Relaxed structures from a DFT study of the etch step *ZrF2 + *O + HF(g) → *ZrF2-F + *O-H (HF splitting its H-F bond; once the site has reacted with 2 HF) on bare monoclinic ZrO2(001)

They can include metastable forms, forms that only their symmetry keeps from distorting, and reference structures, such as a clean host or a free molecule. Many lattices were held, and may come from another functional. Learned potentials proposed many of the starting structures, and made any amorphous part.

A slab (1 F, 1 H, 64 O and 32 Zr atoms), relaxed in r2SCAN+rVV10 with the first 24 atoms held:
98
Lattice="10.2553 0 0 0 10.4642 0 0 0 22.5" pbc="T T F"
O 4.068 3.734 6
O 9.196 3.734 6
O 4.068 8.966 6
O 9.196 8.966 6
O 1.314 1.067 6.239
O 6.441 1.067 6.239
O 1.314 6.299 6.239
O 6.441 6.299 6.239
Zr 2.827 5.001 6.897
Zr 7.954 5.001 6.897
Zr 2.827 10.233 6.897
Zr 7.954 10.233 6.897
Zr 0.121 2.426 7.085
Zr 5.249 2.426 7.085
Zr 0.121 7.658 7.085
Zr 5.249 7.658 7.085
O 1.55 3.726 7.686
O 6.678 3.726 7.686
O 1.55 8.959 7.686
O 6.678 8.959 7.686
O 3.697 1.302 7.989
O 8.825 1.302 7.989
O 3.697 6.534 7.989
O 8.825 6.534 7.989
O 3.948 4 8.618
O 9.082 3.984 8.603
O 3.953 9.221 8.623
O 9.086 9.23 8.582
O 0.926 1.593 8.973
O 6.056 1.578 8.986
O 0.936 6.814 8.956
O 6.057 6.809 8.971
Zr 2.489 2.842 9.511
Zr 7.62 2.842 9.507
Zr 2.49 8.071 9.514
Zr 7.632 8.063 9.482
Zr 4.812 0.227 9.83
Zr 9.928 0.24 9.806
Zr 4.791 5.485 9.817
Zr 9.957 5.455 9.8
O 6.339 4.188 10.344
O 1.253 9.453 10.322
O 1.228 4.161 10.37
O 6.332 9.366 10.371
O 3.265 1.327 10.748
O 8.374 1.321 10.746
O 3.264 6.559 10.728
O 8.417 6.552 10.708
O 8.763 9.13 11.142
O 8.717 3.876 11.225
O 3.602 3.898 11.259
O 3.636 9.145 11.277
O 0.57 6.292 11.589
O 5.628 1.021 11.689
O 0.498 1.058 11.665
O 5.661 6.317 11.684
Zr 7.189 4.973 12.14
Zr 2.088 5.03 12.188
Zr 7.225 10.189 12.158
Zr 2.085 10.265 12.159
Zr 9.577 7.662 12.397
Zr 4.381 2.397 12.493
Zr 9.461 2.369 12.523
Zr 4.472 7.708 12.545
O 0.922 8.837 12.927
O 5.894 3.685 13.02
O 0.665 3.807 13.073
O 6.003 8.942 13.173
O 8.076 6.492 13.309
O 7.975 1.186 13.4
O 2.801 1.362 13.389
O 3.003 6.536 13.364
O 8.512 9.076 13.757
O 8.259 3.895 13.914
O 3.109 4.009 13.976
O 3.179 9.271 14.04
O 0.247 6.743 14.22
O 0.066 1.567 14.346
O 5.212 1.564 14.387
O 5.363 6.873 14.461
Zr 7.159 7.76 14.782
Zr 1.54 2.849 14.859
Zr 6.676 2.876 14.938
Zr 1.62 8.085 14.871
Zr 9.372 5.287 14.955
Zr 9 0.187 15.136
Zr 4.017 5.534 15.098
Zr 3.79 0.437 15.169
O 0.416 9.457 15.653
O 5.467 4.224 15.774
O 0.48 4.173 15.866
O 8.087 6.403 15.926
O 7.891 1.682 15.984
O 2.747 6.763 15.985
O 2.609 1.665 16.074
O 7.459 9.378 16.071
F 4.823 9.886 16.507
H 6.742 9.752 16.607

A slab (2 F, 2 H, 64 O and 32 Zr atoms), relaxed in r2SCAN+rVV10 with the first 24 atoms held:
100
Lattice="10.2553 0 0 0 10.4642 0 0 0 22.5" pbc="T T F"
O 4.068 3.734 6
O 9.196 3.734 6
O 4.068 8.966 6
O 9.196 8.966 6
O 1.314 1.067 6.239
O 6.441 1.067 6.239
O 1.314 6.299 6.239
O 6.441 6.299 6.239
Zr 2.827 5.001 6.897
Zr 7.954 5.001 6.897
Zr 2.827 10.233 6.897
Zr 7.954 10.233 6.897
Zr 0.121 2.426 7.085
Zr 5.249 2.426 7.085
Zr 0.121 7.658 7.085
Zr 5.249 7.658 7.085
O 1.55 3.726 7.686
O 6.678 3.726 7.686
O 1.55 8.959 7.686
O 6.678 8.959 7.686
O 3.697 1.302 7.989
O 8.825 1.302 7.989
O 3.697 6.534 7.989
O 8.825 6.534 7.989
O 3.949 3.999 8.617
O 9.081 3.988 8.604
O 3.953 9.224 8.603
O 9.09 9.228 8.58
O 0.928 1.588 8.979
O 6.055 1.581 8.982
O 0.933 6.81 8.958
O 6.054 6.809 8.973
Zr 2.489 2.846 9.514
Zr 7.62 2.841 9.504
Zr 2.497 8.064 9.503
Zr 7.64 8.053 9.48
Zr 4.806 0.229 9.818
Zr 9.933 0.232 9.811
Zr 4.797 5.477 9.823
Zr 9.945 5.462 9.805
O 6.342 4.183 10.35
O 1.236 9.418 10.342
O 6.341 9.375 10.348
O 1.22 4.166 10.372
O 8.371 1.314 10.746
O 3.259 6.546 10.731
O 8.406 6.541 10.705
O 3.25 1.317 10.753
O 8.774 9.121 11.139
O 3.591 3.885 11.248
O 8.713 3.87 11.221
O 3.644 9.133 11.206
O 0.57 6.306 11.607
O 0.487 1.044 11.679
O 5.614 1.015 11.682
O 5.657 6.306 11.689
Zr 7.192 4.98 12.144
Zr 7.222 10.187 12.121
Zr 2.112 10.252 12.149
Zr 2.088 5.028 12.17
Zr 9.629 7.705 12.436
Zr 4.349 2.371 12.517
Zr 9.455 2.373 12.515
Zr 4.469 7.736 12.519
O 5.84 3.725 13.031
O 0.948 8.875 13.019
O 0.648 3.812 13.059
O 6.037 8.912 13.123
O 8.126 6.501 13.303
O 7.911 1.221 13.394
O 2.757 1.332 13.414
O 2.97 6.581 13.37
O 8.507 9.111 13.74
O 8.231 3.906 13.904
O 3.097 3.99 13.93
O 3.306 9.24 13.876
O 0.277 6.798 14.3
O 0.014 1.57 14.36
O 5.143 1.579 14.373
O 5.371 6.875 14.451
Zr 1.507 2.849 14.847
Zr 7.167 7.762 14.763
Zr 6.621 2.86 14.906
Zr 9.368 5.312 14.943
Zr 1.859 7.985 14.86
Zr 4.09 5.443 15.042
Zr 8.851 0.261 15.096
Zr 3.725 0.377 15.254
O 0.252 9.421 15.729
O 5.473 4.194 15.814
O 0.433 4.155 15.856
O 8.068 6.405 15.92
O 7.831 1.695 15.997
O 2.762 6.545 15.96
O 7.381 9.393 16.032
O 2.553 1.684 16.073
F 2.709 9.275 16.334
H 0.693 9.714 16.54
H 6.628 9.835 16.487
F 5.12 10.443 16.598

A slab (2 F, 2 H, 64 O and 32 Zr atoms), relaxed in r2SCAN+rVV10 with the first 24 atoms held:
100
Lattice="10.2553 0 0 0 10.4642 0 0 0 25" pbc="T T F"
O 4.068 3.734 6
O 9.196 3.734 6
O 4.068 8.966 6
O 9.196 8.966 6
O 1.314 1.067 6.239
O 6.441 1.067 6.239
O 1.314 6.299 6.239
O 6.441 6.299 6.239
Zr 2.827 5.001 6.896
Zr 7.954 5.001 6.896
Zr 2.827 10.233 6.896
Zr 7.954 10.233 6.896
Zr 0.121 2.426 7.085
Zr 5.249 2.426 7.085
Zr 0.121 7.658 7.085
Zr 5.249 7.658 7.085
O 1.55 3.726 7.686
O 6.678 3.726 7.686
O 1.55 8.959 7.686
O 6.678 8.959 7.686
O 3.697 1.302 7.989
O 8.825 1.302 7.989
O 3.697 6.534 7.989
O 8.825 6.534 7.989
O 3.951 3.999 8.616
O 9.083 3.988 8.603
O 3.954 9.224 8.603
O 9.09 9.228 8.581
O 0.928 1.587 8.98
O 6.056 1.58 8.983
O 0.933 6.809 8.958
O 6.054 6.808 8.974
Zr 2.491 2.843 9.511
Zr 7.623 2.838 9.501
Zr 2.499 8.062 9.5
Zr 7.642 8.051 9.479
Zr 4.808 0.226 9.82
Zr 9.934 0.23 9.813
Zr 4.799 5.475 9.826
Zr 9.947 5.459 9.806
O 6.345 4.181 10.349
O 1.238 9.416 10.341
O 6.342 9.372 10.349
O 1.224 4.165 10.37
O 8.371 1.311 10.746
O 3.259 6.544 10.73
O 8.407 6.538 10.706
O 3.251 1.314 10.753
O 8.775 9.117 11.14
O 3.594 3.881 11.247
O 8.717 3.867 11.22
O 3.646 9.13 11.206
O 0.571 6.301 11.609
O 0.487 1.04 11.681
O 5.614 1.009 11.684
O 5.657 6.301 11.692
Zr 7.196 4.974 12.143
Zr 2.112 10.249 12.15
Zr 7.223 10.183 12.123
Zr 2.091 5.023 12.168
Zr 9.628 7.7 12.439
Zr 4.35 2.366 12.517
Zr 9.456 2.37 12.517
Zr 4.47 7.735 12.519
O 5.844 3.717 13.028
O 0.948 8.871 13.019
O 0.653 3.806 13.056
O 6.037 8.908 13.124
O 8.124 6.496 13.305
O 7.912 1.216 13.394
O 2.757 1.328 13.415
O 2.971 6.578 13.369
O 8.507 9.106 13.741
O 8.233 3.901 13.903
O 3.101 3.986 13.928
O 3.306 9.236 13.876
O 0.274 6.796 14.302
O 0.016 1.567 14.361
O 5.143 1.573 14.373
O 5.37 6.874 14.453
Zr 1.511 2.845 14.845
Zr 7.167 7.757 14.764
Zr 6.622 2.855 14.904
Zr 9.367 5.308 14.944
Zr 1.858 7.983 14.86
Zr 4.09 5.442 15.041
Zr 8.853 0.258 15.096
Zr 3.726 0.372 15.256
O 0.252 9.418 15.731
O 5.475 4.191 15.81
O 0.436 4.152 15.852
O 8.068 6.4 15.923
O 7.832 1.692 15.996
O 2.76 6.541 15.959
O 7.378 9.391 16.031
O 2.554 1.679 16.074
F 2.709 9.27 16.333
H 0.697 9.715 16.539
H 6.626 9.833 16.486
F 5.117 10.442 16.605

A slab (3 F, 3 H, 64 O and 32 Zr atoms), relaxed in r2SCAN+rVV10 with the first 24 atoms held:
102
Lattice="10.2553 0 0 0 10.4642 0 0 0 25" pbc="T T F"
O 4.068 3.734 6
O 9.196 3.734 6
O 4.068 8.966 6
O 9.196 8.966 6
O 1.314 1.067 6.239
O 6.441 1.067 6.239
O 1.314 6.299 6.239
O 6.441 6.299 6.239
Zr 2.827 5.001 6.896
Zr 7.954 5.001 6.896
Zr 2.827 10.233 6.896
Zr 7.954 10.233 6.896
Zr 0.121 2.426 7.085
Zr 5.249 2.426 7.085
Zr 0.121 7.658 7.085
Zr 5.249 7.658 7.085
O 1.55 3.726 7.686
O 6.678 3.726 7.686
O 1.55 8.959 7.686
O 6.678 8.959 7.686
O 3.697 1.302 7.989
O 8.825 1.302 7.989
O 3.697 6.534 7.989
O 8.825 6.534 7.989
O 3.957 3.999 8.592
O 9.088 3.989 8.597
O 3.953 9.226 8.606
O 9.09 9.231 8.58
O 0.924 1.589 8.981
O 6.047 1.586 8.996
O 0.928 6.815 8.968
O 6.047 6.821 8.981
Zr 2.5 2.84 9.493
Zr 7.633 2.834 9.498
Zr 2.499 8.067 9.503
Zr 7.643 8.054 9.48
Zr 4.81 0.221 9.835
Zr 9.927 0.235 9.815
Zr 4.803 5.465 9.814
Zr 9.939 5.46 9.813
O 6.378 4.208 10.312
O 1.24 9.43 10.332
O 6.353 9.382 10.344
O 1.229 4.165 10.354
O 3.248 6.527 10.734
O 8.391 6.536 10.716
O 3.236 1.31 10.771
O 8.366 1.307 10.752
O 8.777 9.116 11.141
O 3.622 3.869 11.174
O 8.745 3.866 11.212
O 3.634 9.106 11.212
O 0.545 6.292 11.626
O 0.489 1.046 11.688
O 5.59 0.98 11.704
O 5.631 6.265 11.707
Zr 2.124 5.039 12.113
Zr 7.206 4.967 12.126
Zr 2.102 10.249 12.138
Zr 7.227 10.189 12.126
Zr 4.325 2.376 12.504
Zr 9.489 2.39 12.541
Zr 4.445 7.688 12.543
Zr 9.606 7.701 12.456
O 5.9 3.621 12.933
O 0.94 8.877 13.003
O 0.7 3.816 13.073
O 6.01 8.907 13.104
O 8.068 6.518 13.325
O 7.928 1.238 13.395
O 2.913 6.568 13.387
O 2.743 1.306 13.481
O 8.484 9.131 13.739
O 3.154 3.985 13.762
O 8.245 3.93 13.866
O 3.323 9.214 13.865
O 0.211 6.831 14.331
O 0.044 1.633 14.402
O 5.12 1.57 14.387
O 5.288 6.893 14.489
Zr 6.665 2.842 14.849
Zr 7.074 7.799 14.759
Zr 1.518 3.027 14.874
Zr 1.826 7.974 14.871
Zr 9.247 5.389 14.969
Zr 8.881 0.288 15.088
Zr 4.005 5.366 15.11
Zr 3.749 0.292 15.151
O 5.625 4.263 15.692
O 0.256 9.442 15.743
O 0.257 4.155 15.838
O 7.853 1.707 15.997
O 7.987 6.493 15.96
O 2.739 6.629 15.968
O 7.315 9.464 15.987
O 2.347 1.464 16.158
F 2.91 3.937 16.265
F 2.731 9.279 16.315
H 0.747 9.791 16.501
H 6.62 9.914 16.504
F 5.029 0.084 16.637
H 2.653 1.841 16.995

A slab (3 F, 3 H, 64 O and 32 Zr atoms), relaxed in r2SCAN+rVV10 with the first 24 atoms held:
102
Lattice="10.2553 0 0 0 10.4642 0 0 0 25" pbc="T T F"
O 4.068 3.734 6
O 9.196 3.734 6
O 4.068 8.966 6
O 9.196 8.966 6
O 1.314 1.067 6.239
O 6.441 1.067 6.239
O 1.314 6.299 6.239
O 6.441 6.299 6.239
Zr 2.827 5.001 6.896
Zr 7.954 5.001 6.896
Zr 2.827 10.233 6.896
Zr 7.954 10.233 6.896
Zr 0.121 2.426 7.085
Zr 5.249 2.426 7.085
Zr 0.121 7.658 7.085
Zr 5.249 7.658 7.085
O 1.55 3.726 7.686
O 6.678 3.726 7.686
O 1.55 8.959 7.686
O 6.678 8.959 7.686
O 3.697 1.302 7.989
O 8.825 1.302 7.989
O 3.697 6.534 7.989
O 8.825 6.534 7.989
O 3.951 3.989 8.608
O 9.078 3.994 8.612
O 3.954 9.226 8.596
O 9.092 9.227 8.59
O 0.928 1.588 8.984
O 6.05 1.588 8.98
O 0.923 6.82 8.97
O 6.06 6.811 8.961
Zr 2.49 2.846 9.511
Zr 7.614 2.845 9.505
Zr 2.496 8.072 9.498
Zr 7.636 8.062 9.484
Zr 4.798 0.234 9.815
Zr 9.942 0.228 9.82
Zr 4.811 5.469 9.805
Zr 9.929 5.474 9.816
O 1.226 4.189 10.344
O 1.241 9.422 10.346
O 6.357 9.412 10.316
O 6.346 4.179 10.351
O 8.383 1.325 10.748
O 3.255 6.539 10.728
O 8.392 6.554 10.728
O 3.237 1.316 10.781
O 3.596 3.871 11.235
O 8.707 3.887 11.242
O 3.642 9.127 11.187
O 8.77 9.13 11.168
O 0.537 6.298 11.638
O 5.654 6.288 11.626
O 0.497 1.039 11.691
O 5.614 1.026 11.664
Zr 2.097 5.036 12.133
Zr 7.212 10.203 12.115
Zr 7.176 4.998 12.173
Zr 2.118 10.232 12.174
Zr 4.338 2.355 12.523
Zr 9.455 2.371 12.489
Zr 4.443 7.683 12.482
Zr 9.579 7.692 12.475
O 5.84 3.696 13.032
O 0.703 3.758 13.002
O 0.909 8.879 13.024
O 6.034 8.862 13.016
O 7.94 1.236 13.39
O 8.081 6.526 13.356
O 2.924 6.56 13.357
O 2.812 1.27 13.509
O 8.429 9.141 13.793
O 3.303 9.179 13.823
O 8.229 3.943 13.937
O 3.113 3.968 13.906
O 5.247 1.473 14.317
O 5.407 6.716 14.281
O 0.056 1.589 14.354
O 0.23 6.827 14.353
Zr 1.468 2.93 14.785
Zr 7.002 7.929 14.837
Zr 6.645 2.834 14.905
Zr 1.865 7.981 14.853
Zr 4.116 5.422 15.017
Zr 9.227 5.431 15.001
Zr 8.907 0.271 15.095
Zr 3.953 0.226 15.239
F 5.306 9.046 15.551
O 0.321 9.447 15.698
O 5.451 4.131 15.817
O 0.4 4.205 15.792
O 2.81 6.562 15.945
O 7.883 1.712 15.995
O 7.922 6.513 15.958
O 2.622 1.73 16.111
F 2.727 9.316 16.325
O 7.678 9.418 16.25
H 0.754 9.724 16.518
H 6.997 9.839 16.793
F 4.86 0.693 16.921
H 2.915 1.877 17.019
